Computed values

At the LAK on r²SCAN geometries level, an O atom (bonded to 1 In and 2 Ga; 3.45 Å from the defect) at interstitial H (charge -1; as a hydroxyl; nearest metals In at 2.5 Å, Zn at 2.5 Å, In at 2.8 Å, Ga at 2.9 Å and In at 3.0 Å) in InGaZnO₄ (amorphous, low density, 4.75 g/cm³) (remark: such values missed their lab check; a learned potential made the glass; metals trap two of the electrons, and in HSE06 such forms are almost never as stable as charge +1) shows a ¹⁷O quadrupolar coupling constant C_Q of 4.84 MHz.